Calculated properties

Compound  Symmetry  Theory  Largest paramagnetic-state d-shell local moment at long times [Bohr magnetons]  Maximum equal-time d-shell moment [Bohr magnetons]  Quasiparticle mass enhancement 1/Z
HfZrTi2N4  Pmmm  PBEsol+DMFT  0.157  1.455  1.198
NiPdIn4  P4/mmm  PBEsol+DMFT  0.032  0.948  1.087